First-principles data

Bi2Pb2S5 (space group P3m1), P3m1-ordered, unlike-pair fraction 21% by SOGGA (remark: doubtful: it includes the strain energy of another functional's geometry) -> energy relative to the P-3m1 order with 29% unlike pairs 62.83 meV/atom